Computed values

Within DFT (PBEsol), LiMgP (Pnma) is found to have a mass per unit volume of 1.927 g cm⁻³, an average distance from each atom to its closest neighbor of 2.558 Å, an a-axis lattice constant of 8.482 Å, a lattice parameter b of 4.219 Å, a length of lattice vector c of 5.991 Å and an average P-site bond length (8 nearest neighbors) of 2.594 Å. Al$_{2}$Se$_{2}$Te (R3m) was studied in PBE+D3(BJ), where its mass per unit volume equals 4.965 g cm⁻³, its average distance from each atom to its closest neighbor equals 2.596 Å, its a-axis lattice constant equals 3.732 Å and its average Al-site bond length (6 nearest neighbors) equals 2.658 Å. When Ta (Im-3m) is measured, the density is 16.6 g/cm³ (bulk) and a = 3.303 Å (cubic). Within DFT (r2SCAN), Ta (Im-3m) is found to have a mass per unit volume of 16.55 g cm⁻³, an average distance from each atom to its closest neighbor of 2.868 Å, an a-axis lattice constant of 3.311 Å and an average Ta-site bond length (8 nearest neighbors) of 2.868 Å. Within PBE+D3(BJ), Hf$_{3}$SnS$_{8}$ (P2/m) is found to have a mass per unit volume of 5.738 g cm⁻³, an average distance from each atom to its closest neighbor of 2.546 Å, an a-axis lattice constant of 6.299 Å, a lattice parameter b of 3.618 Å, a length of lattice vector c of 11.57 Å and a lattice parameter β (conventional cell) of 90.65 °. InAl$_{2}$AsBi$_{2}$ (Cm) was studied in DFT (r2SCAN), where its mass per unit volume equals 5.993 g cm⁻³, its average distance from each atom to its closest neighbor equals 2.604 Å, its a-axis lattice constant equals 14.66 Å, its lattice parameter b equals 4.405 Å, its length of lattice vector c equals 6.259 Å and its lattice parameter β (conventional cell) equals 114.9 °. PbSn (Pmma) was studied in DFT (PBEsol), where its mass per unit volume equals 7.108 g cm⁻³, its average distance from each atom to its closest neighbor equals 2.888 Å, its a-axis lattice constant equals 4.734 Å, its lattice parameter b equals 4.768 Å, its length of lattice vector c equals 6.748 Å and its average Pb-site bond length (4 nearest neighbors) equals 2.940 Å. Within DFT (r2SCAN), In3AlN4 (R-3m) is found to have a mass per unit volume of 7.700 g cm⁻³, an average distance from each atom to its closest neighbor of 2.235 Å, an a-axis lattice constant of 3.185 Å, a length of lattice vector c of 31.49 Å and an average In-site bond length (6 nearest neighbors) of 2.301 Å. Within DFT (r2SCAN), Ta6VC7 (Immm) is found to have a mass per unit volume of 13.34 g cm⁻³, an average distance from each atom to its closest neighbor of 2.199 Å, an a-axis lattice constant of 3.129 Å, a lattice parameter b of 4.435 Å, a length of lattice vector c of 21.89 Å and an average V-site bond length (6 nearest neighbors) of 2.187 Å.